First-principles data

Formula	Symmetry	Case	Functional	Result
CrMgK2F6	Cmmm	-	r2SCAN+U	net magnetization 0.00 Bohr magnetons per atom
Ba3TaO8As	R3m	-	r2SCAN	atomic volume 16.7 Å^3/atom
Ir4LaCa	R-3m	-	r2SCAN	net magnetization 0.00 Bohr magnetons per atom
RuP4H4	C2/c	-	HSE06	calculated minimum vertical gap between the valence and conduction bands 2.29 eV
Sc4N2S3	C2/m	-	r2SCAN	clamped-ion permittivity ε∞ computed with the r2SCAN functional 6.93
SnCuF8	C2/m	-	HSE06	calculated energy band gap 1.64 eV
Th2BC2	I4/mmm	no spin	r2SCAN	atomic volume 16.0 Å^3/atom
InTlI2	Amm2	-	r2SCAN+rVV10	atomic volume 37.3 Å^3/atom